DFT results

1. Ta₄Nb₄MnFe in #65, +2.4% uniaxial deformation along [010]: HSE06 calculated energy band gap 0.00 eV
2. B4 zinc(II) oxide, +3% shear, axes [11̄00] and [112̄0]: WC calculated energy band gap 0.66 eV [expt.: unstrained ZnO (P63mc): band gap = 3.2 eV (bulk)]
3. Y₂ZnIn in #139: r2SCAN calculated energy band gap 0.00 eV
4. SrCa5O6 in C2/m, -1% biaxial strain in the (001) plane: HISS calculated energy band gap 6.03 eV
5. V₄I₅Br₃ in #8: evGW0@r2SCAN (remark: not the ground state) calculated energy band gap 3.70 eV
6. InCl₂Br in #12, +4.5% shear, axes [010] and [001]: rVV10 calculated energy band gap 2.50 eV
7. SnGe₄C in #44, 3 GPa: HISS calculated energy band gap 0.00 eV
8. La₂Ge₂Se in #166: PBEsol calculated energy band gap 0.00 eV